DFT results

formula  symmetry  case  functional  remark  result  lab value
monoclinic Cd2Cu4S5Si2Te3  Pm  -  r²SCAN  -  CBM effective mass 0.18 m_e  -
rhombohedral Ca3GeN3  R-3  -  vdW-DF3-opt2  -  CBM effective mass 0.91 m_e  -
tetragonal CoHfRuSc  P4mm  -  HSE  -  calculated energy gap 0.00 eV  -
In8SiGe3O4  C2  -  r²SCAN  doubtful: the average over energy may be far from the value at the Fermi level itself, and can even change the other way  electronic density of states near the Fermi level (within about 0.4 eV) 0.123 states/eV per atom  -
monoclinic BiSbSeTe2  Cm  2D sheet, 1-layer-thick film  r²SCAN+D3(BJ)  doubtful  IP 5.74 eV  -
LiZnCl3  Cmc21  Ga substituting for Zn, 1 in 6  PBEsol+D3(BJ)  -  calculated maximum bandgap in the neighbourhood of the Fermi energy 2.349 eV; calculated energy separation between the highest filled and lowest empty states 0.254 eV  -
trigonal Ta2N (ditantalum nitride)  P-31m  (10-11)-oriented surface, d_slab = 10.0 Å  GGA-PBEsol  -  electronic density of states near the Fermi level (within about 0.2 eV) 0.630 states/eV per atom  -
tetragonal Ir2NiO6  P42/mnm  (100)-oriented surface, d_slab = 8.9 Å  r²SCAN  -  electronic density of states near the Fermi level (within about 0.2 eV) 0.455 states/eV per atom; near-E_F spin polarization -3.86 %; highest spin magnetic moment among all atomic sites 1.570 μ_B  -
orthorhombic As2GaIn  Pmc21  -  MACE-MPA-0 (machine-learned potential)  -  atomic volume 26.8 Å³/atom  -
monoclinic HfSeTe  Pm  2D sheet, 1-layer-thick film  MS-B86bl  -  electronic density of states near the Fermi level (within about 0.2 eV) 0.130 states/eV per atom  -
zinc-blende InP  F-43m  (110) surface, 18.7 Å film  HSE12s  -  calculated energy gap 1.69 eV  bulk InP (F-43m): band gap = 1.3 eV (300 K)
Mo2C  Pbcn  (110) surface, 11.1 Å film  HISS  -  calculated energy gap 0.00 eV  bulk Mo2C (alpha-Mo2C, orthorhombic, Pbcn): band gap = 0 eV (a metal, no gap)
Hf3Rh4In  R-3m  neutral Hf vacancy (8-fold site), 32-atom cell, from the pure elements  rev-vdW-DF2  doubtful: it includes the strain energy of another functional's geometry  formation energy 2.86 eV  -
triclinic As2CuMg2O8  P-1  (001)-oriented surface, d_slab = 6.2 Å  PBEsol+SOC  doubtful: it includes the strain energy of another functional's geometry  surface energy per unit area 0.42 J/m2  -
Ir4Mg2CdSi  Fmm2  -  HSE  -  atomic volume 14.4 Å³/atom  -
Co5Ga4Ge  P4/mmm  (101) surface, 11.1 Å film  GGA-PBEsol  -  average distance from each atom to its closest neighbor 2.399 Å; film thickness (nucleus to nucleus) 10.46 Å; shortest nearest-neighbor distance 2.344 Å  -